First-principles data

## substitutional Al on Si sites at the (101) twin boundary of MnP-type NiSi, Γ = 1/1.01 atoms/nm²
DFT-PBEsol results
remark: not checked against measurements; the fracture surfaces are metastable
Rice-Wang change in the work of separation per solute atom (negative if embrittling) (solute at its most stable site on either fracture surface): 0.09 eV

## a-HfO₂ with a surface OH coverage of 6.7 per nm², reaction O-H* + Hf(MeCp)2Me(OMe) → O-Hf(MeCp)2Me* + MeOH (Hf(MeCp)2Me(OMe) = methoxo(methyl)bis(methylcyclopentadienyl)hafnium) at a full inhibitor layer of acetylacetone (enol) (bound by Hacac + OH* → C5H7O2* + H2O; 3.3 per nm²), 10 Pa gas pressure, 1.19 nm² cell
transition-state theory on r2SCAN+rVV10 results
remark: not checked against measurements; a higher saddle may lie on the way; a lower path may exist; a spectator ligand has slipped on or left its metal; a surface atom is drawn up, over an unknown barrier; an unconfirmed saddle; one patch of a glass that a learned potential made; with estimated vibrations
log10 of the net rate per site in s⁻¹, ignoring competing reactions (150 °C): -35.7
log10 of the net rate per site in s⁻¹, ignoring competing reactions (250 °C): -29.6
log10 of the net rate per site in s⁻¹, ignoring competing reactions (350 °C): -25.5

## the reaction IrF6* + Si* → IrF5* + SiF* on Ir(211)
rev-vdW-DF2 results
remark: this method puts whole depositions too far uphill
reaction energy (each species adsorbed separately): -2.77 eV

## copper [Fm3̄m, cubic], O–vacancy complex, O coordinated by 4 Cu
DFT-r2SCAN results
remark: not checked against measurements
binding energy of interstitial O to the vacancy (positive if they attract, without zero-point energy): 0.90 eV
binding energy of interstitial O to the vacancy (positive if they attract, with zero-point energy): 0.92 eV

## low-density amorphous SiO₂, one triplet O2 molecule, bottleneck of the migration path in one cell (ring of 8 Si, 8 O), centred 2.37 Å from the nearest unperturbed host atom, with a shortest contact of 2.59 Å between O and O
r2SCAN+rVV10 results
remark: the glass is a bond-switching model; the search can miss sites where the gas takes an electron or reacts
length of the hop over the barrier: 4.5 Å
largest net move of an atom of the glass in the hop over the barrier: 0.2 Å
barrier of that single hop from its shallower side (at coarser settings): 0.23 eV
barrier of that single hop from its deeper side (at coarser settings): 0.52 eV

## α-aluminum(III) oxide [R3̄c, rhombohedral], complex of a Si substitutional on Al and a missing O atom (SiAl–VO), charge 0, spin 1/2, about C1 symmetry, nucleus: Al with 5 O at 1.85 to 2.00 Å, 3.48 Å from the atom with the most spin
PBEsol on HSE06 geometries results
remark: this charge is never the stable one; the isotropic part lacks core polarization
isotropic ²⁷Al hyperfine coupling a: 256 MHz
axial ²⁷Al hyperfine coupling b (A∥ = a + 2b): 13.6 MHz

## non-crystalline In-Ga oxide of metal composition In:Ga = 3:1, In atom (bonded to 5 O and 1 H; to 5 O without the defect; 1.97 Å from the defect) at interstitial H (charge -1; as H on metal; nearest metals In at 1.9 Å, In at 2.0 Å, Ga at 3.0 Å, In at 3.1 Å and In at 3.4 Å)
LAK on r2SCAN geometries results
remark: such values missed their lab check, which had only other elements; a learned potential made the glass; usually not the lowest form at this charge; includes a lasting rearrangement of the glass
quadrupole coupling C_Q of ¹¹⁵In: 358 MHz

## SiMe3(NHSiMe3) adsorbed on hydroxylated wurtzite ZnO(10-10), with 3.0 terminal OH, 3.0 bridging OH and 3.0 H2O per nm², molecular adsorbate, areal density 0.75 nm⁻²
r2SCAN+rVV10 results
remark: not checked against measurements
adsorption energy (negative if bound): -0.97 eV

## the reactant complex of the gas-phase abstraction ScCl3 + CH3 → ScCl2 + CH3Cl, doublet
r2SCAN-D4//ωB97X-D3(BJ) results
remark: not checked against measurements
enthalpy at 298 K relative to the separated reactants: -54.2 kJ/mol

## isolated He⁰–He⁰ atom pair, lowest electronic state found, relative to the separated-atom limit
scalar-relativistic PBE0 results
remark: the same calculation in r2SCAN missed its lab check on noble gases' repulsion below 80 eV
interaction energy (1.2 Å apart): 1.735 eV
interaction energy (1.3 Å apart): 1.143 eV
interaction energy (1.4 Å apart): 0.748 eV
interaction energy (1.5 Å apart): 0.486 eV
interaction energy (1.6 Å apart): 0.313 eV
interaction energy (1.8 Å apart): 0.125 eV

## polar orthorhombic (Pca21) Hf0.5Zr0.5O2 with Gd on 6.25% of the cation sites and compensating vacancies on 1.56% of the O sites, (111) film at +2% biaxial strain, one quasi-random Hf15Zr15Gd2O63 cell, uniform polarization reversal through the tetragonal structure
HSE06 on r2SCAN+rVV10 geometries results
remark: not checked against measurements; the tetragonal structure is distorted
switching barrier: 35.3 meV per formula unit

## magnesium monoxide [Fm3̄m, cubic], primary O recoil, PKA bonded to 6 Mg, 184-atom supercell, T = 0 K, recoil about 3° off [110] and 44° from the direction to a bonded neighbor, impact parameter 0.2 Å with the O atom 3.0 Å ahead
r2SCAN molecular dynamics results
remark: not checked against measurements
energy stored in the relaxed damage (after a recoil of 20.6 eV): 10.06 eV